Q: What does r2SCAN meta-GGA give for the (V_O–V_O) defect complex in m-HfO2 (O sites: CN = 4 to Hf, d_avg = 2.20 Å, and CN = 3 to Hf, d_avg = 2.08 Å, M = 1 μB (q = +1), 0 μB (q = 0)) (remark: the host also self-traps holes; such barriers missed their lab check, and real ones can be far lower)?
A: The classical capture barrier from the configuration-coordinate curves (hole capture at charge 0) is 2.48 eV and the Marcus capture barrier (hole capture at charge 0) is 2.47 eV.